With a mean-field microkinetic model on r2SCAN+rVV10//rev-vdW-DF2 (worse than guessing on published processes), we obtain for the thermal ALD cycle Ir(acac)(CO)2 / purge / H2 / purge for Ir on Ir(100) (doses: 10 Pa for 2 s then 100 Pa for 10 s, with 5 s purges, acac: acetylacetonate) (remark: this model missed its lab check; the model has no sink for the precursor's carbon, so any that stays limits growth; no sign that the precursor is stable) a highest temperature of the ALD window (scanned from 50 to 400 °C) of 400 °C.

Calculations on three-step thermal ALD of CoSi2 with Co2(CO)8, SiH4 and H2 pulses, in that order, on Si-terminated CoSi2(111) (doses: 10 Pa for 2 s then 100 Pa for 10 s then 100 Pa for 10 s, with 5 s purges) with a mean-field microkinetic model on RPBE//rev-vdW-DF2 (worse than guessing on published processes) (remark: this model missed its lab check; growth from the precursor alone may be false; the model has no sink for the precursor's carbon, so any that stays limits growth; no sign that the precursor is stable) yield a highest temperature of the ALD window (scanned from 50 to 400 °C) of 300 °C.